DFT results

When a vacuum-separated HfO₂ (001) slab containing 6 cation planes and constructed from the non-centrosymmetric orthorhombic structure (space group Pca2_1) (polar axis c, 1×2 cell, with 2 × (OH⁻ added on the positive face and H⁺ added on the negative face), doped with 1 Ta for Hf and 1 N for O per 52 Å² cell, dopants in the outermost cation layer at the polarization's negative face) is calculated with one-shot HSE06 on r2SCAN+rVV10 orbitals and geometries (remark: not checked against measurements), the solution energy, taking up monoclinic TaON and giving off monoclinic HfO₂ is -0.573 eV per Ta.

When a slab model of the monoclinic ZrO₂ (001) surface (P21/c, free-standing, 6 cation layers) (2×1 cell, bare, doped with 1 Ta for Zr and 1 N for O per 54 Å² cell, dopants in the middle layers) is calculated with r2SCAN+rVV10 (remark: not checked against measurements), the solution energy, taking up monoclinic TaON and giving off monoclinic ZrO₂ is 0.558 eV per Ta and the absolute change on doping in the vacuum-level difference between the two faces is 0.17 eV.